Calculated properties

We ran DFT (LDA) on cubic Nb₃AlC (Pm3̄m, #221) (remark: without LO-TO splitting) and found that its highest phonon wavenumber at q = 0 (without LO–TO splitting) is 709 cm-1.

When Fe5SiAs (P4/mmm) is calculated with MACE-MPA-0 (machine-learned potential) (remark: doubtful: it relaxed to a cell whose proportions differ from the given one's by over 8%), the wavenumber of the lowest-lying optical phonon at the Brillouin zone centre (negative if imaginary) is 95.33 cm-1.

When trigonal Hf₂GeN₄ (P3̄m1, #164) is calculated with GW (G0W0 from r2SCAN), the computed E_g is 1.30 eV.

We ran DFT (r2SCAN) on tetragonal Hf₂SnSb₃ (P4̄m2, #115) and found that its ΔE_f is -0.41 eV per atom.